PBE0 gives a neutral vacant O site in NiLi2O2 (space group #71) (45-atom cell) a calculated widest gap near the Fermi level of 3.631 eV and a calculated gap between filled and empty levels of 3.631 eV.
DFT (PBE) gives C replacing N (site 4 of 8) in AlGa4In3N8 (space group #6) (12.5% C) a lattice constant a of 5.819 Å, a lattice constant b of 3.318 Å, a lattice constant c of 11.00 Å, a mean distance from the doped site to its 4 nearest neighbours of 2.095 Å and a change in volume per atom of 1.403 %.
SevenNet-l3i5 (machine-learned potential) gives SnSi4C3Ge2 (space group #160) (remark: doubtful: it relaxed to a cell whose proportions differ from the given one's by over 8%) an energy of formation of 0.33 eV per atom.
vdW-DF2 predicts that Co replacing Ni in IrNiGe (space group #129) (12.5% Co) has a spin polarisation near the Fermi level of -7.07 %, a net spin moment of the cell of 1.679 μB and a largest spin moment on one atom of 0.984 μB.